First-principles data

At the r²SCAN+rVV10 level, a surface O atom (bonded to Si, and to B of the adsorbate; 0.3 Å below the adsorbate-free surface's top heavy atom) beside the adsorbed product of the step O-H* + BCl3 → O-BCl2* + HCl on hydroxylated α-cristobalite SiO2(101) (single silanols, 4.9 OH/nm²) (coverage 0.61 per nm²) (remark: the product may have lower forms) shows an interatomic distance between bonded O and Si atoms of 1.64 Å and a d(O–B_ads) of 1.34 Å.